DFT results

GaH5Na2 (P4/mmm) / AM05 / volume: 12 Å^3/atom